1. FeNi5P in P4/mmm: r2SCAN shortest Ni–P distance 2.22 Å, shortest Fe–Ni distance 2.50 Å, shortest Ni–Ni bond length 2.50 Å
2. YAgSn in P4/nmm: r2SCAN shortest Ag–Sn distance 2.91 Å, shortest Y–Sn distance 3.14 Å